Calculated properties

Ba2ScSnO6 (space group Fm-3m), neutral H interstitial, 30-atom cell, from the pure elements
functional: GGA-PBEsol
defect formation energy: -1.8 eV

ScAl$_3$N$_4$ (space group No. 215)
functional: r2SCAN+rVV10
V/N: 11 A^3/atom

Hf$_4$IrAuSi$_4$ (space group No. 83)
functional: LDA
DOS near E$_F$ (about ±0.4 eV): 0.416 states/eV per atom

Sc$_2$AgAl$_2$ (space group No. 127), neutral missing silver atom ($\mathrm{V_{Ag}}$), 30-atom supercell
functional: HSE03
DOS near E$_F$ (about ±0.4 eV): 0.576 states/eV per atom

Pt$_6$Zn$_2$Pb$_3$Sb (space group No. 6)
functional: SevenNet-l3i5 (machine-learned potential)
remark: doubtful: it relaxed to a cell whose proportions differ from the given one's by over 8%
heat of formation: -0.3 eV/atom

BaY$_2$O$_4$ (barium yttrium oxide) (space group No. 63), neutral missing oxygen atom ($\mathrm{V_{O}}$) (next to 3 Y), vs. pure elements, 28 atoms/cell
functional: LDA
remark: doubtful: it includes the strain energy of another functional's geometry
defect formation energy: 7.4 eV

La2FeCoO6 (space group R-3), (11-20) surface, 8.2 Å film
functional: HSE12
magnetic moment: 0.6 Bohr magnetons per atom

Y2Co3Ge (space group P63/mmc)
functional: GGA-PBEsol
elastic stiffness coefficient c$_{33}$: 232.6 GPa
elastic stiffness coefficient c$_{44}$: 48.40 GPa
Hill-averaged Poisson ratio: 0.294
polycrystalline P-wave velocity: 5.377 km s⁻¹
transverse wave speed c$_T$ in a polycrystalline solid: 2.905 km s⁻¹
θ$_D$ from the mean sound velocity: 390.7 K